DFT results

Within HSE06+D3(BJ), Hf3TeSe5 (P31m) is found to have a theoretical band gap of 0.62 eV. GaRu₂Sc₃ (P4/mmm) was studied in OFR2, where its volume equals 16.9 Å^3/atom. Within PET-OMAD-S (machine-learned potential), ordered Mg₀.₅Zn₀.₅Se (I4̄2d) is found to have a bulk elastic modulus of 53 GPa. Within HSE06+D3(BJ), AsAuSe (Cm) (on the lattice of AuAsTe) (remark: without LO-TO splitting) is found to have a top zone-centre optical mode of 276 cm-1. Within HSE06, La₂PdPt (Amm2) (on the lattice of La2PdCu) is found to have a theoretical band gap of 0.00 eV. Within HSE06, Hf2NbC2 (R-3m) is found to have a frequency of the lowest Γ-point optical mode (negative values denote imaginary frequencies) of 49.24 cm-1. Within PET-OMat-S (machine-learned potential), NiRhV₆ (Pm3̄) is found to have a bulk elastic modulus of 195 GPa. layered LiMoO2 (R-3m) (at 6 GPa) was studied in PBEsol, where its frequency of the lowest Γ-point optical mode (negative values denote imaginary frequencies) equals 292.4 cm-1. F₆PbZr (Fm3̄m) was studied in PBEsol, where its ΔHf equals -3.24 eV/atom. Experiment gives F2H5N (solid, Pmna) a formation enthalpy of -191.9 kcal/mol (single crystal, 298 K). F₂H₅N (Imm2) was studied in r2SCAN+D3(BJ), where its ΔHf equals -1.16 eV/atom. Within PBEsol, ZnGa2Se2 (R-3m) is found to have an elastic tensor component C13 of 8.71 GPa, an elastic tensor component C33 of 19.38 GPa, an elastic tensor component C44 of 3.46 GPa and a Poisson's ratio νH in the Hill approximation of 0.290. Within HSE06, ordered Cs₀.₅Rb₀.₅LiSnS₂ (Cm) (remark: doubtful: it relaxed to a cell whose proportions differ from the given one's by over 8%) is found to have an electron effective mass of 0.34 m0. AlK₃P₂ (Ibam) (+2.4% biaxial strain in the (001) plane) was studied in r2SCAN+D4, where its frequency of the lowest Γ-point optical mode (negative values denote imaginary frequencies) equals 62.77 cm-1. Within HSEsol+SOC, BeMg₂O₃ (Cc) is found to have a volume of 9.8 Å^3/atom. La₂O₃Y (P3̄m1) (-1.2% biaxial strain in the (0001) plane) was studied in PBEsol (remark: without LO-TO splitting), where its top zone-centre optical mode equals 381 cm-1. Within WC, Zr4FeCo (I422) is found to have a mean density of states in a window of roughly ±0.4 eV centred on EF of 1.080 states/eV per atom. Au2TiF6 (P-31m) was studied in TASK (remark: doubtful), where its directionally averaged hole effective mass (harmonic mean) equals 2.970 m0. ordered Mg₀.₇₅Zn₀.₂₅O (Pm3̄m) (-3% uniaxial strain along [111]) was studied in WC, where its volume equals 9.4 Å^3/atom. Within HSE06, Zn2Ge2P3Sb (C2) (-2.4% uniaxial strain along [010]) is found to have a theoretical band gap of 1.38 eV. Within PBEsol, Al₃CuSc₂ (Cm) is found to have a ΔHf of -0.45 eV/atom. CdCu₂GeSSeTe₂ (Cm) was studied in r2SCAN, where its volume equals 24.9 Å^3/atom. Within r2SCAN, AgBaMg (I4/mmm) is found to have a theoretical band gap of 0.00 eV. Within PBEsol, Ag₂HgS₃SiTe (Cm) is found to have a frequency of the lowest Γ-point optical mode (negative values denote imaginary frequencies) of 20.96 cm-1. Within HSE06, Cs2PtI2Br2 (Pmm2) is found to have a theoretical band gap of 2.79 eV. ordered Mg₀.₅Cd₀.₂₅Zn₀.₂₅O (R3̄m) (+3% uniaxial strain along [0001]) was studied in PBEsol, where its strain energy equals 6.830 meV per atom and its tension-positive uniaxial stress equals 7.467 GPa. Al₂BGaSb₄ (Pm) was studied in r2SCAN+SOC, where its ΔHf equals -0.02 eV/atom. Experimentally, LiCl (Fm-3m) has a density of 2.05 g/cm³ (initial density of shock specimen) and a = 5.14 Å (298 K). rock-salt LiCl (Fm-3m) was studied in PBEsol, where its density ρ equals 2.170 g/cm^3, its nearest-neighbor distance averaged over all atoms equals 2.531 Å, its lattice parameter a equals 5.063 Å and its avg. NN distance at the Li site (6 neighbors) equals 2.531 Å. Within r2SCAN, ordered Ba₁.₅Sr₀.₅PbS₄ (C2) is found to have an avg. NN distance at the Pb site (4 neighbors) of 2.513 Å. Within PBEsol, Ag₂In₄Zr (P4/mmm) is found to have a theoretical band gap of 0.00 eV. Hg₃Se₂Te (P3m1) (on the lattice of Cd3Se2Te) was studied in Stillinger-Weber (force field), where its frequency of the lowest Γ-point optical mode (negative values denote imaginary frequencies) equals 20.09 cm-1. Cs₂N₂Te (R3̄m) was studied in BEEF-vdW, where its directionally averaged hole effective mass (harmonic mean) equals 1.822 m0, its isotropic shear modulus μ (Hill approximation) equals 6.04 GPa, its Young's modulus (Voigt–Reuss–Hill average) equals 15.24 GPa, its elastic tensor component C11 equals 17.46 GPa and its elastic tensor component C12 equals 7.43 GPa. Within r2SCAN+rVV10, AlSiTe₃ (P3̄1m) (remark: without LO-TO splitting) is found to have a top zone-centre optical mode of 508 cm-1.